Calculated properties

Crystal & Space group & Functional & Phonon-limited resistivity at 77 K by Ziman's formula in r2SCAN, with any correction for spin-orbit coupling [μΩ cm] \\
\hline
CdI2-type Te$_{2}$Ti & - & the Boltzmann equation for a metal (r2SCAN, scaled by Ziman's formula, with PBEsol's spin-orbit correction) & 17.54 \\
Hf2BeB3 & Pmm2 & the Boltzmann equation for a metal (r2SCAN, scaled by Ziman's formula, with PBEsol's spin-orbit correction) & 0.92 \\